DFT results

a-Hf$_{18.5}$Si$_{9.9}$La$_{5.8}$O$_{65.7}$
functional: r2SCAN meta-GGA
remark: a learned potential made the glass
DC dielectric constant: 15.238

a-GeAsTe (atomic ratio Ge:As:Te = 29:12:59)
functional: r2SCAN meta-GGA
remark: a learned potential made the glass
DC dielectric constant: 24.800

a-Ta$_{26.9}$Pb$_{3}$O$_{70.1}$
functional: r2SCAN meta-GGA
remark: a learned potential made the glass
DC dielectric constant: 17.525

amorphous Ti54Si46 oxide
functional: r2SCAN meta-GGA
remark: a learned potential made the glass
DC dielectric constant: 10.172

a-B$_{15.8}$Al$_{15.4}$Si$_{7.3}$O$_{61.5}$
functional: r2SCAN meta-GGA
remark: a learned potential made the glass
DC dielectric constant: 5.360

a-AsSbTeSe (atomic ratio As:Sb:Te:Se = 21:29:18:32)
functional: r2SCAN meta-GGA
remark: a learned potential made the glass
DC dielectric constant: 24.314

amorphous Al81Nb19 oxide
functional: r2SCAN meta-GGA
remark: a learned potential made the glass
DC dielectric constant: 11.271

a-Si$_{21.1}$B$_{11.3}$Zr$_{2.8}$O$_{64.8}$
functional: r2SCAN meta-GGA
remark: a learned potential made the glass
DC dielectric constant: 4.154